Calculated properties

Crystal	Symmetry	Case	Theory	Remark	Surface energy σ [J m⁻²]
ordered In0.25Ga0.75P0.75Sb0.25	P3m1, trigonal	(11-20) surface, 8.1 Å thick film	HISS+SOC	doubtful: it includes the strain energy of another functional's geometry	0.57
Ag2HgGeS3Se	Cm, monoclinic	(010) surface, 15.9 Å thick film	r²SCAN	-	0.32